Computed values

1. Rh2K2Se3S (space group Cm): LAK (remark: doubtful: it includes the strain energy of another functional's geometry) energy of mixing from KRhSe2 and KRhS2 in the P-3m1 structure 7.903 meV/atom